First-principles data

Neutral Ge_Si (site 1 of 3) in ordered Ge₀.₇₅Si₀.₂₅ (space group P3m1, trigonal) (supercell size: 36 atoms, chemical potential limit: Ge-rich) was studied in SevenNet-0 (machine-learned potential), where its E_f equals -0.01 eV.
Within r2SCAN, neutral Asᵢ in silver arsenide Ag₃As (space group P6₃/mmc, hexagonal) (supercell size: 24 atoms, chemical potential limit: Ag-rich) is found to have an E_f of 1.45 eV.
the ordered RbCsSe₁.₅S₁.₅(010) surface (space group Cm, monoclinic) (8.0-Å-thick slab) was studied in PBE, where its mean nearest-neighbour distance equals 2.710 Å, its height difference between the highest and lowest nuclei in the film equals 7.490 Å and its shortest interatomic distance equals 2.082 Å.
Within PBE, In₂NAs (space group R3m, rhombohedral) is found to have a cell length a of 3.927 Å and a c-axis lattice parameter of 20.02 Å.